Computed values

SG4 gives Pb2Sn2SeSTe2 (space group Pmm2) (remark: doubtful: the cell and its end members may not have kept one structure) an E_mix (ref. PbSnSeTe and PbSnSTe, both Pmm2) of 6.943 meV per atom.